DFT results

## wurtzite AlN [P63mc], Mn on Al's site, charge -1, spin 5/2, about C3v symmetry, nucleus: Al with 4 N at 1.84 to 1.91 Å, 3.12 Å from the atom with the most spin, mean of 6 alike
r²SCAN on HSE06 geometries results
remark: the isotropic part lacks core polarization
a_iso(²⁷Al): 3.15 MHz
²⁷Al anisotropic hyperfine constant b (A∥ = a + 2b): 0.58 MHz

## α-Al2O3 [R-3c], Hf on Al's site next to Mg on Al's site, charge -1, spin 1/2, about C3 symmetry, nucleus: Al with 6 O at 1.85 to 1.98 Å, 5.07 Å from the atom with the most spin, mean of 3 alike
PBEsol on HSE06 geometries results
remark: the isotropic part lacks core polarization
a_iso(²⁷Al): 15.7 MHz
²⁷Al anisotropic hyperfine constant b (A∥ = a + 2b): 0.30 MHz